optB88-vdW//rev-vdW-DF2 run on RuOF* on Zn-precovered Ru(0001), 13.8 Zn nm⁻², surface cell area 1.02 nm² (remark: the same calculation in rev-vdW-DF2 missed its lab check on clean surfaces) finished: adsorption energy ΔE_ads (exothermic negative) = -5.60 eV, shift in adsorption energy vs. the clean surface (positive if weaker) = -0.70 eV
HSE06 + transition-state theory with a kT/h prefactor run on Si2N2O/Si(001), Si dangling bond (backed by three Si, a centre of the Pb family) near the interface, 0.8 Å into the Si from interface 1, total charge 0, reaction: Si-H → H in one of that atom's back bonds (remark: one path at one site in one model; this method missed its lab check) finished: decadic logarithm of the forward rate constant in 1/s, corrected for zero-point energy, at 125 °C = -8.6, decadic logarithm of the forward rate constant in 1/s, corrected for zero-point energy, at 400 °C = 0.4
HSE06 on r2SCAN+rVV10 geometries run on polar orthorhombic ZrO2 (space group 29) with cation-site Ba at 3.12% and compensating O vacancies on 1.56% of the O sublattice, lattice-matched to the polar phase's (111) plane under +2% biaxial strain, own minimum-energy orientation, cation disorder from a single Zr31BaO63 SQS (remark: not checked against measurements) finished: top of the occupied states relative to that of the polar orthorhombic Pca2_1 film, anion-aligned = 0.00 eV, conduction-band offset relative to the polar Pca21 film (anion-aligned) = 0.00 eV
hybrid DFT (HSE06) run on GaAs, As vacancy defect (VAs), total magnetic moment 0 μB for q = +3 and 1 μB for q = +2 (remark: one charge is never the lowest (negative U); such values missed their lab check) finished: E(q = +3, Req of q = +2) − E(q = +3, Req of q = +3) = 0.45 eV, Huang–Rhys S of the final charge state +3 after a vertical transition at the geometry of charge state +2 = 35, ħω_eff, charge state q = +3, along the +3/+2 configuration coordinate = 12 meV, E(q = +2, Req of q = +3) − E(q = +2, Req of q = +2) = 0.34 eV, Huang–Rhys S of the final charge state +2 after a vertical transition at the geometry of charge state +3 = 29, ħω_eff, charge state q = +2, along the +3/+2 configuration coordinate = 11 meV
DFT-PBEsol run on wurtzite-type AlN with scandium on 50% of the cation sites, filling adjoining basal planes sequentially, Al24Sc24N48 cell at its equilibrium lattice parameters (remark: the same calculation in r2SCAN+rVV10 missed its lab check) finished: ε∞ perpendicular to c = 5.88, out-of-plane optical dielectric constant (parallel to c) = 5.88
r2SCAN+rVV10 run on anatase cell of 24 TiO2 units in which aluminum replaces 2 of the titanium atoms and 1 oxygen atom is missing, stress-free P2/m cell, most stable atomic arrangement found, axes from the ideal anatase unit cell (a ≤ b) (remark: not checked against measurements) finished: length of lattice vector a = 3.741 angstrom, b-axis lattice constant = 3.800 angstrom, c-axis lattice constant = 9.575 angstrom, formula unit volume Vfu = 34.03 Å³, largest absolute difference between a cell angle and 90° = 0.3 deg
r2SCAN+rVV10 run on H2/MgO(100), clean surface, molecular adsorption, coverage 0.71 nm⁻² finished: Bader charge on the adsorbate (net, positive for electron loss) = -0.01 e, adsorption-induced vacuum level shift = -0.05 eV
transition-state theory on r2SCAN+rVV10 run on a-MoO3 with 4.1 OH/nm² (Mo native oxide model), reaction O-H* + MoO2Cl2 → O-MoO2Cl* + HCl at a full inhibitor layer of (dimethylamino)trimethylsilane (bound by SiMe3(NMe2) + H* → SiC3H9* + C2H7N; 2.7 per nm²), cell footprint 1.46 nm², gas pressure set to 10 Pa (remark: not checked against measurements; a surface atom is drawn up, over an unknown barrier; from a constrained structure, not a true saddle; one patch of a glass that a learned potential made; the products lie above the transition state; with estimated vibrations) finished: log10(r_net / s⁻¹) per site at 250 °C, competing reactions neglected = 0.9, log10(r_net / s⁻¹) per site at 400 °C, competing reactions neglected = 0.5, log10(r_net / s⁻¹) per site at 550 °C, competing reactions neglected = 0.2
PBEsol ΔSCF on HSE06 geometries run on amorphous HfO2 on amorphous Al2O3, O atom (bonded to 3 Hf at 2.03 to 2.24 Å; 1.8 Å from the defect's centre; 2.5 Å into the amorphous HfO2 from the interface) at an O vacancy (charge +1; spin moment 1 μB; 4.1 Å into the amorphous HfO2 from the interface) in a stack (remark: atoms' shifts narrowly missed their lab check; one small model of the interface; the mean of any spin-split line; includes a wider rearrangement of the stack) finished: O 1s core-level shift (CLS) referenced to the same atom in the defect-free cell = 0.33 eV
DFT-PBEsol run on otherwise H-covered Si(111), band of the rock of GeH3 bonded to Si (mixed with the motion of the slab's own bonds; 2 modes per cell) at the reacting site after the step GeH4(g) → GeH3* + H* (at two neighbouring top atoms (bare Si and bare Si)), 1.2 nm² cell (remark: not checked against measurements; the product may have lower forms; less sure, as it couples to atoms that were held) finished: per-cell infrared absorption intensity for light polarized normal to the surface = 0.0 km/mol
r2SCAN on r2SCAN+rVV10 geometries run on bare NiAl(110), F atom (bonded to 2 Al of the surface) of reacted ClF3 (split into Cl (on Al and Ni) and 3 × F (on Al)), coverage 1.08 per nm² (remark: other products may be lower) finished: Bader charge on F in the ground state = -0.93 e, QTAIM charge of F in the presence of the core hole, including the hole's charge = -0.14 e, extra electrons in the adsorbate's Bader volumes with the core hole relative to the ground state (overestimate of charge transfer) = 0.28
r2SCAN + T-matrix and Boltzmann transport run on bixbyite In2O3, substitutional Se impurity at the O site (SeO), neutral defects at 1e20 cm⁻³ (remark: this method missed its lab check) finished: mean phonon-defect scattering rate τ⁻¹ at 0.5 THz from the mass perturbation VM alone = 0.0047 ns⁻¹, mean phonon-defect scattering rate τ⁻¹ at 1 THz from the mass perturbation VM alone = 0.077 ns⁻¹, mean phonon-defect scattering rate τ⁻¹ at 1.5 THz from the mass perturbation VM alone = 0.43 ns⁻¹, mean phonon-defect scattering rate τ⁻¹ at 2 THz from the mass perturbation VM alone = 1.6 ns⁻¹, mean phonon-defect scattering rate τ⁻¹ at 3 THz from the mass perturbation VM alone = 6.3 ns⁻¹, mean phonon-defect scattering rate τ⁻¹ at 4 THz from the mass perturbation VM alone = 10 ns⁻¹
B3LYP-D4/C-PCM with 12 explicit outer waters run on [Fe(C6H6O7)(H2O)4]+ (solvent: water), octahedral, sextet, ligand bound by 1 alcohol O and 1 carboxyl O, protonated at carboxyl O ×2; ligand, in any protonation state: citrate finished: mean bond length from Fe to the ligand's alcohol O = 1.890 Å, average bond distance between Fe and the carboxyl O of the ligand = 2.045 angstrom, mean Fe–O(H2O) bond length = 2.084 angstrom, number of hydrogen bonds accepted from the solute by outer-shell water molecules = 8, number of solute–outer water hydrogen bonds with the solute as acceptor = 6
ωB97M(2) with measured sublimation enthalpies run on the reaction 1/2 [NiCl2]2(g) + 1/2 SiH2Cl2(g) → Ni(s) + 1/2 SiCl4(g) + HCl(g) (remark: the same calculation in ωB97M-V missed its lab check) finished: ΔrH(298 K) = -1.15 eV
DFT (r2SCAN) run on 180° polarization domain wall on the (010) plane of orthorhombic HfO2 (space group No. 29, Pca2_1), with the tetragonal pattern kept and the polar layers shifted by half a cell (remark: not checked against measurements) finished: domain wall energy = 377.2 mJ/m², barrier for rigid one-step wall motion, O staying in its cation tetrahedron = 50.0 mJ/m², ΔP across the domain wall with O confined to its cation tetrahedron = 104.2 μC cm⁻²
rev-vdW-DF2 run on PH2 adsorbed on the Si-terminated NiSi2(111) surface (remark: this method missed its lab check) finished: formation energy relative to PH3(g) and H2(g) = -0.76 eV